{"compound": "dissociative electron ionisation of an isolated RuO2H2 molecule giving neutral Ru(O)H2, O⁺ and 2 outgoing electrons", "method": "r2SCAN-D4//ωB97X-D3(BJ)", "remark": "not checked against measurements", "thermochemical threshold energy at 0 K [eV]": 19.31}
{"compound": "O⁻ production by DEA to gas-phase TaO(OH)2 with Ta(OH)2 as the neutral fragment", "method": "B2GP-PLYP-D3(BJ)//ωB97X-D3(BJ)", "remark": "not checked against measurements; a ground state's spin is unsure; spin-contaminated", "thermochemical threshold energy at 0 K [eV]": 6.60}
{"compound": "gas-phase DEA channel PO(OH)2 + e⁻ → PO(OH) + OH⁻", "method": "B2GP-PLYP-D3(BJ)//ωB97X-D3(BJ)", "remark": "not checked against measurements", "thermochemical threshold energy at 0 K [eV]": 0.61}
{"compound": "Cl⁻ + SbHCl⁺ ion-pair channel of gas-phase SbHCl2 under electron impact", "method": "ωB97M-V//ωB97X-D3(BJ)", "remark": "not checked against measurements", "thermochemical threshold energy at 0 K [eV]": 8.16}
{"compound": "gas-phase dissociative electron attachment e⁻ + ZnMe2(py) → ZnMe(py) + CH3⁻", "system": "py: pyridine", "method": "PBE0-D3(BJ)//ωB97X-D3(BJ)", "remark": "not checked against measurements", "thermochemical threshold energy at 0 K [eV]": 2.91}
{"compound": "gas-phase dissociative ionization e⁻ + c-C3H6 → C3H5⁺ (SMILES [CH]1CC1) (rearranged) + H + 2 e⁻", "system": "parent molecule: cyclopropane", "method": "ωB97M-V//ωB97X-D3(BJ)", "thermochemical threshold energy at 0 K [eV]": 11.40}
{"compound": "dissociative electron attachment to gas-phase BOI yielding BO⁻ + I", "method": "B2GP-PLYP-D3(BJ)//ωB97X-D3(BJ)", "remark": "not checked against measurements", "thermochemical threshold energy at 0 K [eV]": 1.14}
{"compound": "the gas-phase dissociative ionization e⁻ + SiH(NSi2H6) → Si(NSi2H6) + H⁺ + 2 e⁻", "method": "r2SCAN-D4//ωB97X-D3(BJ)", "remark": "not checked against measurements", "thermochemical threshold energy at 0 K [eV]": 16.66}
{"compound": "gas-phase ion-pair formation e⁻ + AlH(iBu) → Al(iBu)⁺ + H⁻ + e⁻", "method": "CCSD(T)//ωB97X-D3(BJ)", "remark": "not checked against measurements", "thermochemical threshold energy at 0 K [eV]": 8.59}
{"compound": "the gas-phase dissociative electron attachment e⁻ + MoCl(CO)3 → MoCl(CO)2⁻ + CO", "method": "B2GP-PLYP-D3(BJ)//ωB97X-D3(BJ)", "remark": "not checked against measurements", "thermochemical threshold energy at 0 K [eV]": -0.58}
{"compound": "gas-phase dissociative electron attachment e⁻ + MeSH → CH3 + SH⁻", "system": "parent molecule: methanethiol", "method": "r2SCAN-D4//ωB97X-D3(BJ)", "remark": "not checked against measurements", "thermochemical threshold energy at 0 K [eV]": 0.71}
{"compound": "gas-phase ion-pair formation e⁻ + WCpH2 → WCpH⁺ + H⁻ + e⁻", "method": "B2GP-PLYP-D3(BJ)//ωB97X-D3(BJ)", "remark": "not checked against measurements; a ground state's spin is unsure", "thermochemical threshold energy at 0 K [eV]": 8.69}
{"compound": "the gas-phase dissociative electron attachment e⁻ + InBr3(CO) → InBr2(CO)⁻ + Br", "method": "CCSD(T)//ωB97X-D3(BJ)", "remark": "not checked against measurements", "thermochemical threshold energy at 0 K [eV]": -0.01}
{"compound": "gas-phase reaction e + TiCl4(PH3) → PH3⁺ + TiCl4 + 2e", "method": "r2SCAN-D4//ωB97X-D3(BJ)", "remark": "not checked against measurements", "thermochemical threshold energy at 0 K [eV]": 9.83}
{"compound": "the gas-phase dissociative electron attachment e⁻ + BBr2(SH) → BBr(SH) + Br⁻", "method": "B2GP-PLYP-D3(BJ)//ωB97X-D3(BJ)", "remark": "not checked against measurements", "thermochemical threshold energy at 0 K [eV]": 0.95}
{"compound": "reaction OsBr4(g) + e⁻ → OsBr3⁺(g) + Br(g) + 2e⁻", "method": "CCSD(T)//ωB97X-D3(BJ)", "remark": "not checked against measurements; a ground state's spin is unsure", "thermochemical threshold energy at 0 K [eV]": 10.93}